{"formula": "NiGaAs", "sg": "#216", "xc": "WC", "density of states within about 0.2 eV of the Fermi level [states/eV per atom]": 0.334, "mean Fermi velocity [10⁵ m/s]": 6.921}
{"formula": "YGe₂", "sg": "#191", "case": "at the lattice parameters of YSi₂", "xc": "DFT-r2SCAN", "density of states within about 0.2 eV of the Fermi level [states/eV per atom]": 0.526, "mean Fermi velocity [10⁵ m/s]": 7.582}